Simulation summary

We ran r2SCAN+rVV10 on Ca3AlSb3 (Pnma, No. 62) and found that its electron mass (along b) is 0.14 m_e, its electron mass (along a) is 0.69 m_e and its electron mass (along c) is 1.5 m_e.
When Ba2LaGaSe5 (Cmc21) is calculated with r2SCAN+rVV10, the electron mass (along a) is 0.16 m_e, the electron mass (along c) is 0.36 m_e and the electron mass (along b) is 0.82 m_e.
We ran r2SCAN+rVV10 on KAs (P212121) and found that its electron mass (along a) is 0.27 m_e, its electron mass (along c) is 0.71 m_e and its electron mass (along b) is 1.5 m_e.
When CaYCuSeS2 (Cmcm, No. 63) is calculated with DFT (r2SCAN), the electron mass (along a) is 0.39 m_e, the electron mass (along c) is 1.2 m_e and the electron mass (along b) is 2.0 m_e.
We ran DFT (r2SCAN) on Ba(ClO3)2·H2O (C2/c, No. 15) and found that its electron mass (at 2° from the normal to the ab plane) is 1.4 m_e, its electron mass (at 2° from a) is 2.6 m_e and its electron mass (along b) is 19 m_e.
We ran r2SCAN+rVV10 on Zn4(C2O4)(PO4)2·2H2O (P21/c) and found that its electron mass (along b) is 3.2 m_e.
When Fe4O3F5 (Imm2, No. 44) is calculated with r2SCAN+U, the electron mass (along a) is 8.1 m_e.
When Cs2CaIBr3 (Immm) is calculated with r2SCAN+rVV10, the electron mass (along a) is 0.40 m_e, the electron mass (along b) is 0.41 m_e and the electron mass (along c) is 0.43 m_e.
When LiAgMnCl4 (Imma, No. 74) is calculated with r2SCAN+U, the electron mass (along a) is 0.42 m_e, the electron mass (along c) is 0.43 m_e and the electron mass (along b) is 0.45 m_e.
We ran DFT (r2SCAN) on Na2TmSbS4 (P2/m, No. 10) and found that its electron mass (along b) is 0.22 m_e, its electron mass (at 2° from a) is 0.45 m_e and its electron mass (at 2° from the normal to the ab plane) is 2.5 m_e.
We ran r2SCAN+rVV10 on RbMgAsO4·6H2O (Pmn21) and found that its electron mass (along a) is 0.50 m_e, its electron mass (along c) is 0.51 m_e and its electron mass (along b) is 0.53 m_e.
When C3H8ON2 (P21212, No. 18) is calculated with r2SCAN+rVV10, the electron mass (along b) is 0.90 m_e, the electron mass (along a) is 1.1 m_e and the electron mass (along c) is 1.4 m_e.